Simulation summary

formula, space group, functional, D(EF) [per eV per atom]
Y2FePt4Ge3, P-4m2, r2SCAN, 0.40
ScAuZn, Immm, r2SCAN, 0.42
Nb5Ni, "Cmmm, #65", r2SCAN, 0.80
Li4Ba3Sb4, "Immm, #71", r2SCAN+rVV10, 0.065
Ca3GaO, Pm-3m, r2SCAN, 0.31
Co3Pt, "Cmmm, #65", r2SCAN, 0.72
SrEuAg2S2F2, "P4mm, #99", r2SCAN, 0.28
Ca3Cu2Al9, "Immm, #71", r2SCAN, 0.32
Nb2VRu3, P4/mmm, r2SCAN, 0.96
VW2Cr, "P4/mmm, #123", r2SCAN, 0.39
LiMg2Ga, "Fm-3m, #225", r2SCAN, 0.22
YRh6Si4, "P-6m2, #187", r2SCAN, 0.33